Calculated properties

Ga2Ti2O7 in P21/c, neutral gallium-on-titanium antisite (Ga_Ti), 44-atom supercell | PBEsol | average outward displacement of the defect's nearest neighbors: 0.025 angstrom | displacement d_max of the most displaced host atom: 0.132 angstrom
Sc2IrCrO8 in Cmmm, neutral oxygen vacancy (V_O) (next to 1 Ir and 2 Sc), 24-atom supercell | r²SCAN (remark: doubtful) | average outward displacement of the defect's nearest neighbors: 0.189 angstrom | displacement d_max of the most displaced host atom: 0.221 angstrom
Zr4NbZn5 in P4/mmm, neutral Zn vacancy (site 3 of 3), 40-atom cell | r²SCAN | average outward displacement of the defect's nearest neighbors: -0.046 angstrom | displacement d_max of the most displaced host atom: 0.099 angstrom
Sc4GeO8 in C2/m, neutral oxygen vacancy (V_O) (next to 2 Ge and 1 Sc), 26-atom supercell | r²SCAN | average outward displacement of the defect's nearest neighbors: 0.030 angstrom | displacement d_max of the most displaced host atom: 0.350 angstrom
MgIr2In in P4/mmm, neutral indium vacancy (V_In), 32-atom supercell | r²SCAN | average outward displacement of the defect's nearest neighbors: -0.061 angstrom | displacement d_max of the most displaced host atom: 0.072 angstrom
TaWSe4 in P-6m2, neutral tungsten-on-selenium antisite (W_Se) (next to 3 W), 24-atom supercell | r2SCAN+rVV10 | average outward displacement of the defect's nearest neighbors: -0.198 angstrom | displacement d_max of the most displaced host atom: 0.217 angstrom
Cd3Zn3STe5 in P1, neutral zinc-on-cadmium antisite (Zn_Cd) (site 1 of 3), 24-atom supercell | r²SCAN | average outward displacement of the defect's nearest neighbors: -0.134 angstrom | displacement d_max of the most displaced host atom: 0.170 angstrom
CaTcF6 in Fm-3m, neutral technetium vacancy (V_Tc), 32-atom supercell | r²SCAN | average outward displacement of the defect's nearest neighbors: 0.203 angstrom | displacement d_max of the most displaced host atom: 0.203 angstrom
TaNb4C5 in R-3m, neutral C vacancy (site 2 of 3), 40-atom cell | r²SCAN | average outward displacement of the defect's nearest neighbors: 0.058 angstrom | displacement d_max of the most displaced host atom: 0.058 angstrom
LaRhSn5 in P4/mmm, neutral tin vacancy (V_Sn) (12-fold site), 28-atom supercell | r²SCAN | average outward displacement of the defect's nearest neighbors: -0.067 angstrom | displacement d_max of the most displaced host atom: 0.116 angstrom
TaSn2S4Se2 in P1, neutral selenium vacancy (V_Se) (next to 1 Sn and 2 Ta), 36-atom supercell | r2SCAN+D3(BJ) | average outward displacement of the defect's nearest neighbors: 0.405 angstrom | displacement d_max of the most displaced host atom: 0.540 angstrom
GaAl4B3N8 in Cm, neutral aluminum vacancy (V_Al) (site 1 of 4), 32-atom supercell | HSE06 (remark: doubtful: the cell, or its vacuum, may be too small for this result) | average outward displacement of the defect's nearest neighbors: 0.357 angstrom | displacement d_max of the most displaced host atom: 0.705 angstrom
CaAuBi in R-3m, neutral gold-on-bismuth antisite (Au_Bi), 24-atom supercell | r²SCAN | average outward displacement of the defect's nearest neighbors: 0.000 angstrom | displacement d_max of the most displaced host atom: 0.063 angstrom
FeNi6Ga in P4/mmm, neutral Ni vacancy (next to 4 Ga and 8 Ni), 32-atom cell | r²SCAN | average outward displacement of the defect's nearest neighbors: -0.020 angstrom | displacement d_max of the most displaced host atom: 0.057 angstrom
NbNi7 in P-6m2, neutral niobium-on-nickel antisite (Nb_Ni) (site 3 of 3), 24-atom supercell | r²SCAN | average outward displacement of the defect's nearest neighbors: 0.049 angstrom | displacement d_max of the most displaced host atom: 0.204 angstrom
CaMnAsH in P4/nmm, neutral hydrogen vacancy (V_H), 32-atom supercell | r²SCAN | average outward displacement of the defect's nearest neighbors: 0.166 angstrom | displacement d_max of the most displaced host atom: 0.168 angstrom
CoAl2 in P4/mmm, neutral aluminum-on-cobalt antisite (Al_Co), 24-atom supercell | r²SCAN | average outward displacement of the defect's nearest neighbors: 0.059 angstrom | displacement d_max of the most displaced host atom: 0.121 angstrom
Rh4CuZn3 in I4/mmm, neutral Rh-on-Zn antisite (site 2 of 2), 32-atom cell | r²SCAN | average outward displacement of the defect's nearest neighbors: 0.035 angstrom | displacement d_max of the most displaced host atom: 0.079 angstrom
CdHg2S3 in Cm, neutral Hg-on-Cd antisite, 30-atom cell | PBEsol | average outward displacement of the defect's nearest neighbors: 0.018 angstrom | displacement d_max of the most displaced host atom: 0.018 angstrom
Mg14InBi in P4/mmm, neutral magnesium vacancy (V_Mg) (site 5 of 5), 32-atom supercell | r²SCAN | average outward displacement of the defect's nearest neighbors: -0.030 angstrom | displacement d_max of the most displaced host atom: 0.079 angstrom
NbMo2Si6 in C222, neutral silicon vacancy (V_Si) (next to 4 Mo, 1 Nb and 5 Si), 36-atom supercell | r²SCAN | average outward displacement of the defect's nearest neighbors: -0.048 angstrom | displacement d_max of the most displaced host atom: 0.211 angstrom
In5Ga3Te8 in I4/mmm, neutral indium vacancy (V_In) (site 2 of 2), 32-atom supercell | r²SCAN | average outward displacement of the defect's nearest neighbors: 0.093 angstrom | displacement d_max of the most displaced host atom: 0.121 angstrom
Mg2Pb3S5 in C2/m, neutral lead vacancy (V_Pb) (site 2 of 2), 40-atom supercell | r²SCAN | average outward displacement of the defect's nearest neighbors: 0.031 angstrom | displacement d_max of the most displaced host atom: 0.125 angstrom
Sn3Ge7Si2 in C2, neutral tin vacancy (V_Sn) (next to 2 Ge and 2 Sn), 36-atom supercell | r²SCAN | average outward displacement of the defect's nearest neighbors: -0.314 angstrom | displacement d_max of the most displaced host atom: 0.613 angstrom
Ba3CaSn2O9 in P-3m1, neutral Ba vacancy (site 2 of 2), 30-atom cell | r²SCAN | average outward displacement of the defect's nearest neighbors: 0.070 angstrom | displacement d_max of the most displaced host atom: 0.162 angstrom
BaPt3Cu2 in P6/mmm, neutral Cu-on-Pt antisite, 36-atom cell | r²SCAN | average outward displacement of the defect's nearest neighbors: -0.037 angstrom | displacement d_max of the most displaced host atom: 0.044 angstrom
Nb2MoCrN4 in Pm, neutral nitrogen vacancy (V_N) (next to 3 Mo and 3 Nb), 32-atom supercell | r²SCAN | average outward displacement of the defect's nearest neighbors: 0.014 angstrom | displacement d_max of the most displaced host atom: 0.064 angstrom
IrCo6Ni in P-6m2, neutral cobalt vacancy (V_Co) (site 1 of 2), 24-atom supercell | r²SCAN | average outward displacement of the defect's nearest neighbors: -0.022 angstrom | displacement d_max of the most displaced host atom: 0.124 angstrom
Mg2CdZnSe4 in P3m1, neutral cadmium vacancy (V_Cd), 32-atom supercell | r²SCAN | average outward displacement of the defect's nearest neighbors: -0.153 angstrom | displacement d_max of the most displaced host atom: 0.175 angstrom
CaMgCu in P31m, neutral copper vacancy (V_Cu) (next to 6 Ca and 3 Mg), 27-atom supercell | r²SCAN | average outward displacement of the defect's nearest neighbors: 0.048 angstrom | displacement d_max of the most displaced host atom: 0.138 angstrom
ScRuNiSi2 in I-4m2, neutral Ru vacancy, 25-atom cell | r²SCAN | average outward displacement of the defect's nearest neighbors: -0.208 angstrom | displacement d_max of the most displaced host atom: 0.209 angstrom
Y5RuIn4 in P4/mmm, neutral ruthenium vacancy (V_Ru), 40-atom supercell | r²SCAN | average outward displacement of the defect's nearest neighbors: 0.009 angstrom | displacement d_max of the most displaced host atom: 0.035 angstrom